First-principles data

| compound | symmetry | functional | result |
|---|---|---|---|
| V4Pt5Zn | P4/mmm | r2SCAN | B0 212 GPa |
| YIn4I7 | C2/m, No. 12 | r2SCAN+rVV10 | principal EFG component Vzz at the Y site 3.44 ×10²¹ V/m²; η of the EFG at Y 0.35 |